Simulation summary

single H2O molecule on a free-standing h-BN monolayer with a pore formed by removing one six-membered ring and passivating each of the 6 edge atoms with one H, at the TS for diffusion through the layer; r2SCAN+rVV10; distance of its centre of mass from the sheet's mid-plane: 0.19 Å; lateral distance of its centre of mass from the defect's centre: 0.32 Å; acute angle between the line from the molecule's O to the mean of its H and the sheet's normal: 63 degrees; Bader charge of the molecule: 0.02 e; shortest distance from the molecule's O to the sheet's H: 1.82 Å; longest O-H bond length in the molecule: 0.967 Å